DFT results

| Formula | Space group | System | Method | Remark | Result |
|---|---|---|---|---|---|
| Hf2Nb2Zn | I4/mmm | (101) surface, 9.8 Å film | PBEsol | - | E_vac − EF 3.58 eV |
| Ca2Pd3Sb4 | I4/mmm | neutral Pd interstitial, 36-atom cell | PBEsol | - | density of states within about 0.4 eV of the Fermi energy 0.391 states/eV per atom |
| ordered W0.5Mo0.5STe | Pm, #6 | ultrathin sheet, 1-layer | r2SCAN+D3(BJ) | - | cleavage energy Ecl 0.53 J m-2 |
| Tl3AlGa2Se4Te2 | Cm, #8 | - | r2SCAN+D3(BJ) | - | E_mix (ref. Tl3Ga3Se4Te2 and Tl3Al3Se4Te2, both Cm) 2.701 meV per atom |
| LaAgCuGe2 | I-4m2 | neutral Ag-on-Cu antisite, 25-atom cell | PBEsol | - | density of states within about 0.4 eV of the Fermi energy 0.274 states/eV per atom |
| AuZn2Ga | - | thin (110)-oriented layer, thickness of about 7 Å, with substitution of the outermost Au by Hf | rMS-RPBEl | - | E_vac − EF 3.55 eV |
| cubic antiperovskite Ca3GeO | Pm-3m | Nb substituting for Ca, 1 in 21 | r2SCAN | - | M_tot per cell 3 μ_B; maximum site-projected spin moment 1.651 μ_B |
| ZnS2C2O6F6 | R-3, #148 | ultrathin sheet, thickness of 2 layers | MVS | - | E_vac − E_VBM 8.32 eV |
| Ti6MoCu | I4/mmm, #139 | (100) slab, film thickness 10.7 Å | EAM (force field) | - | γ_surf 1.46 J m-2 |
| SrSbO2Cl | P21/m, #11 | (010) slab, film thickness 8.3 Å | r2SCAN+rVV10 | - | γ_surf 0.57 J m-2 |
| In5Sn6 | C2/m, #12 | - | PET-OMAD-S (machine-learned potential) | doubtful: it relaxed to a cell whose proportions differ from the given one's by over 8% | lowest zone-center optical phonon frequency (negative if imaginary) 19.68 1/cm |
| InGa2AsSb2 | Imm2, #44 | - | r2SCAN+D4 | - | theoretical lowest direct bandgap 0.380 eV |
| MnHfAs2 | P-3m1 | Sb substituting for As (next to 3 Hf and 3 Mn), 1 in 16 | PBEsol | - | density of states within about 0.4 eV of the Fermi energy 0.530 states/eV per atom; spin polarisation of the electronic states near the Fermi level -6.74 %; M_tot per cell 24.7 μ_B; maximum site-projected spin moment 3.258 μ_B |
| Ba2Ti5O9 | P4/mmm | La substituting for Ba, 1 in 4 | PBEsol | - | density of states within about 0.4 eV of the Fermi energy 0.314 states/eV per atom |
| ordered Ba2.5Ca0.5Mg2 | P4/mmm, #123 | (101) slab, film thickness 12.6 Å | LDA | - | E_vac − EF 1.43 eV |
| trilithium niobate | Pmn21, #31 | (110) slab, film thickness 8.5 Å | HSE06 | - | electron affinity 0.91 eV |
| Sc2SiTe | R-3m, #166 | - | LDA | doubtful: it includes the strain energy of another functional's geometry | formation energy -1.01 eV/atom |
| KNaMnH6 | F-43m, #216 | - | PBEsol | doubtful: the cell and its end members may not have kept one structure | E_mix (ref. K2MnH6 and Na2MnH6, both Fm-3m) 15.65 meV per atom |
| Cs3IrH6 | Fm-3m, #225 | (110) slab, film thickness 9.5 Å | HSE06 | - | vertical distance between the film's topmost and bottommost nuclei 8.636 angstrom; smallest interatomic separation 1.662 angstrom |
| ordered Cd0.5Hg0.5S0.5Se0.5 | Pmn21, #31 | (100) slab, film thickness 6.3 Å | LDA | - | E_vac − E_VBM 6.02 eV |
| TaSiGe2 | P-4m2 | - | r2SCAN | doubtful: the cell and its end members may not have kept one structure | E_mix (ref. SiGe and TaGe, both F-43m) 171.7 meV per atom |
| B20 PtAl | - | - | SCAN+rVV10 | - | density of states within about 0.4 eV of the Fermi energy 0.218 states/eV per atom |
| ZrVO4 | C2/m, #12 | point defect Ar_i⁰, pure-element reservoirs, 36-atom supercell | r2SCAN | - | formation energy E_f 1.14 eV |
| Hf2O | Pnnm, #58 | point defect Cl_O, 1/8 substitution | r2SCAN+D3(BJ) | - | energy of substitution 4.97 eV |
| TiFe3C | Pm-3m, #221 | point defect Ti_Fe⁰, supercell of 35 atoms | PBEsol | - | density of states within about 0.4 eV of the Fermi energy 0.710 states/eV per atom |
| cadmium metastannate | R3c, #161 | (11-20) slab, film thickness 8.3 Å | r2SCAN+D3(BJ)-ATM | - | electron affinity 5.43 eV |
| Hf4Sb2AsP | P-3m1 | - | HSE06 | - | theoretical energy gap 0.00 eV |
| hexagonal cesium trichlorovanadate(II) | - | (11-20) slab, film thickness 14.4 Å | r2SCAN | not the ground state | E_vac − E_VBM 3.51 eV |
| BaSr2Ag6 | P6/mmm, #191 | (10-10) slab, film thickness 14.2 Å | r2SCAN | - | E_vac − EF 3.24 eV |
| SrAs2S4 | P1, #1 | point defect V_S⁰ (site 3 of 4), supercell of 35 atoms | r2SCAN | - | mean outward NN displacement Δr around the defect 0.307 angstrom; largest host-atom relaxation distance 1.819 angstrom |
| Ru3PtPd2Si3 | Pm | neutral Pt vacancy, 36-atom cell, from the pure elements | MS0 | doubtful: it includes the strain energy of another functional's geometry | formation energy E_f 2.02 eV |
| UGe3 | Pm-3m | (111) surface, 4.8 Å film | PBEsol | - | E_vac − EF 4.05 eV |